compound & case & theory & remark & result \\
\hline
Ru at the Σ13 (510)[001] symmetric tilt grain boundary in fcc Cu & 1.02 solute atoms per nm² & DFT-r2SCAN & this method missed its lab check & segregation energy from its most stable site in bulk Cu (negative if bound) (most stable site) -0.28 eV \\
interphase-boundary diffusion of Ag along coincidence-matched Cu(111)/Al-terminated α-Al$_2$O$_3$(0001) & 13:4 coincidence cell, rotation angle 13.9°, Al$_2$O$_3$ strained by -4.2% and -4.2% & DFT-PBEsol & the same calculation in r2SCAN missed its lab check; an idealized interface; metastable, as the host can rebuild around the defect; the cell's two interfaces act on each other across the thin layer & segregation energy from its most stable site in bulk Cu (negative if bound) -0.62 eV \\